First-principles data

Task: estimate the r²SCAN with semicore states result for a Ga atom (bonded to 4 O at 1.81 to 1.92 Å) in amorphous oxide with a metal composition of In:Ga:Zn = 2:2:1 (defect-free, melt-quenched sample 2) (remark: such values missed their lab check; a learned potential made the glass).
Answer: ⁷¹Ga quadrupolar coupling constant C_Q 16.6 MHz